DFT results

r²SCAN predicts that Al substituting for Ni in NbNi2Zn3 [P4/mmm] (1 in 8) has a cell parameter a of 2.855 Å, a cell parameter along the c axis of 9.744 Å, a ⟨d$_{NN}$⟩ (dopant site, 8-fold coordination) of 2.577 Å and a change in cell volume per atom of 1.812 %.
SevenNet-l3i5 (machine-learned potential) predicts that a neutral v$_{\mathrm{In}}$ center (site 1 of 3) in trigonal Al$_3$As$_2$In$_3$P$_4$ [P3m1] (36-atom cell, μ$_i$ = μ$_i$(pure element)) has a defect formation energy of 2.94 eV.
OFR2 predicts that a P$_{\mathrm{As}}$ center (site 3 of 5) in monoclinic Al$_4$As$_5$In$_4$Sb$_3$ [Cm] (1 in every 10 substituted) has a calculated widest DOS gap near the Fermi level E$_F$ of 0.260 eV and a calculated E$_{LUMO}$ − E$_{HOMO}$ of 0.260 eV.
r²SCAN predicts that a Pb$_{\mathrm{Si}}$ center (next to 2 Ge and 2 Si) in orthorhombic GeSi$_2$Sn [I2$_1$2$_1$2$_1$] (1 in every 16 substituted) has an energy of substitution of 0.62 eV.
AM05 gives orthorhombic InRhZr [Amm2] a calculated E$_g$ of 0.00 eV.
r²SCAN gives a (110)-oriented tetragonal AtPZn$_2$ surface [I$\bar{4}$2d] (film thickness 8.5 Å) an electron affinity of 3.41 eV.
r²SCAN gives a Sn$_{\mathrm{Nb}}$ center in cubic Ba$_2$FeNbO$_6$ (barium iron niobate) [Fm$\bar{3}$m] (1 in every 4 substituted) (remark: not the ground state) a cell parameter a of 8.107 Å, a ⟨d$_{NN}$⟩ (dopant site, 6-fold coordination) of 2.086 Å and a change in cell volume per atom of -0.234 %.
PBEsol+DMFT predicts that Hf6MnP2 [P-62m] has a maximum long-time d-shell magnetic moment in the paramagnetic phase of 0.524 μB, a largest equal-time local magnetic moment of any d shell of 1.975 μB and a quasiparticle mass enhancement 1/Z of 1.145.
PET-OMat-S (machine-learned potential) gives a free-standing 2D crystal of monoclinic MnNiS$_4$ [C2/m] (1 ML) (remark: doubtful: it includes the strain energy of another functional's geometry) an E$_{form}$ of -0.39 eV atom⁻¹.
GGA-PBEsol gives a neutral v$_{\mathrm{Sn}}$ center in tetragonal SnZr$_2$ [I4/mmm] (supercell size: 27 atoms, chemical potential limit: Sn-rich) a defect formation energy of 3.00 eV.
GGA-PBEsol gives trigonal Cd$_3$S$_3$TeZn [P3m1] a lowest zone-centre optic mode frequency (negative when imaginary) of 23.33 1/cm.
r²SCAN predicts that an As$_{\mathrm{N}}$ center in tetragonal Al$_3$GaN$_4$ [I$\bar{4}$2m] (1 in every 20 substituted) has a cell parameter a of 4.459 Å, a cell parameter along the c axis of 8.929 Å, a ⟨d$_{NN}$⟩ (dopant site, 4-fold coordination) of 2.253 Å and a change in cell volume per atom of 4.131 %.
LDA predicts that a (11$\bar{2}$0)-oriented rhombohedral Ag$_2$AuSr surface [R3m] (film thickness 4.7 Å) has a surface energy γ of 1.14 J/m².
rVV10 gives a neutral Zr vacancy (next to 6 S) in Zr3S4Se2 [P-3m1] (36-atom cell) a net μ$_{spin}$ per cell of 1.983 μB and a maximum spin magnetic moment on a single atom of 0.266 μB.
r²SCAN gives tetragonal Ag$_4$Sn [I4/m] a volume per atom of 18.5 Å^3/atom.
HSE predicts that a neutral Nb$_{\mathrm{Rh}}$ center in cubic Nb$_3$Rh [Fm$\bar{3}$m] (supercell size: 32 atoms, chemical potential limit: Nb-rich) (remark: doubtful: it includes the strain energy of another functional's geometry) has a defect formation energy of -0.61 eV.
In experiments on ZnO (P63mc), a = 3.25, c = 5.21 Å. GGA-PBEsol predicts that B4 zinc oxide has a cell parameter a of 3.230 Å and a cell parameter along the c axis of 5.214 Å.
r²SCAN gives Rh4NiIn5 [P4/mmm] a DOS within ~0.2 eV of E$_F$ of 0.422 states/eV per atom.
r²SCAN gives a Rh$_{\mathrm{Zn}}$ center in chalcopyrite zinc germanium phosphide (10% Rh-doped) a cell parameter a of 5.472 Å, a cell parameter along the c axis of 10.59 Å, a ⟨d$_{NN}$⟩ (dopant site, 4-fold coordination) of 2.268 Å and a change in cell volume per atom of -0.348 %.
HSE gives CoPdNi4 [Cmmm] (remark: doubtful: the cell isn't fully relaxed) a calculated E$_g$ of 0.00 eV.
LDA gives a free-standing 2D crystal of rhombohedral Cl$_6$Cu$_2$Mo [R$\bar{3}$] (1 ML) (remark: doubtful: it includes the strain energy of another functional's geometry) an E$_{form}$ of -0.79 eV atom⁻¹.
LDA gives a (010)-oriented monoclinic AlBMn surface [C2/m] (film thickness 7.3 Å) a work function of 4.70 eV.
PBEsol+D3(BJ) gives a free-standing 2D crystal of monoclinic GeS$_2$Se$_2$Sn [Cm] (1 ML) (remark: doubtful) a conduction-band effective mass of 0.35 m_0.
HSE predicts that the (110) surface of RhCu [I41/amd] (11.7 Å film) (remark: doubtful: it includes the strain energy of another functional's geometry) has a surface energy γ of 1.96 J/m².